titanium trialuminide (TiAl3) (I4/mmm), Pt diffusion via vacancies, on Al's site, paired with a vacancy of Al, rich limits set by the pure elements or spontaneous vacancies, ignoring other compounds; optB86b-vdW on r2SCAN geometries (remark: the same calculation in r2SCAN missed its lab check; an upper bound; diffusion in real samples may be far faster); Q with thermal equilibrium vacancies (Ti-rich limit) 2.91 eV; Q with thermal equilibrium vacancies (Al-rich limit) 3.45 eV
polar dissociation of an isolated BH2 molecule to BH⁺ and H⁻ by electron impact; ωB97M-V//ωB97X-D3(BJ) (remark: not checked against measurements); reaction threshold energy from thermochemistry at 0 K 12.44 eV
Zr-doped wurtzite Al0.75Sc0.25N with Zr on 6.25% of cation sites and charge-compensating vacancies on 2.08% of cation sites, (0001) film at +1% biaxial strain, one quasi-random Al32Sc12Zr3N48 cell; r2SCAN+rVV10; volume per cation site 23.10 Å^3; lattice constant ratio (c/a) 1.473; ⟨u⟩ 0.4092; mean of the two in-plane normal stresses (positive in tension) 3.0 GPa
Y-doped antipolar orthorhombic Pbca Hf0.5Zr0.5O2 with 6.25% Y on the cation sites and 1.56% charge-compensating O vacancies on the O sites, clamped to the polar phase's (111) plane at +1% biaxial strain, in its own lowest orientation, one quasi-random Hf15Zr15Y2O63 cell; r2SCAN+rVV10 (remark: not checked against measurements); total energy relative to the ferroelectric orthorhombic (Pca2_1) film -11.4 meV per formula unit
ScBr3* + Al* → AlBr* + ScBr2* on Al3Sc(111) (mixed Al/Sc termination); optB88-vdW//rev-vdW-DF2 (remark: the same calculation in rev-vdW-DF2 missed its lab check); E_act vs. separately adsorbed reactants 0.98 eV
amorphous In-Ga-Zn-O (In:Ga:Zn = 1:1:2), O atom (bonded to 2 In and 1 Zn; 3.02 Å from the defect) at interstitial H (charge +1; as a hydroxyl; nearest metals Ga at 2.3 Å, Zn at 2.4 Å, Zn at 2.5 Å, Zn at 2.6 Å and In at 3.1 Å); r²SCAN (remark: such values missed their lab check; a learned potential made the glass); C_Q(¹⁷O) 5.06 MHz; quadrupolar asymmetry 0.29
nickel monosilicide (NiSi) (Pnma), Ni-on-Si antisite; PBEsol + defect scattering theory (remark: not checked against measurements); isotropic average of the dilute-limit defect resistivity per at.% 9.96 μΩ cm per at.%
interstitial H in amorphous In-Ga-Zn oxide (In:Ga:Zn = 1:3:6), 154-atom sample no. 4; r²SCAN (remark: a learned potential made the glass; not checked against measurements; the RPA puts such levels lower in energy); +1/-1 charge-state transition level measured downward from the CBM (each charge at its preferred site, non-hydride configurations excluded at -1) -0.41 eV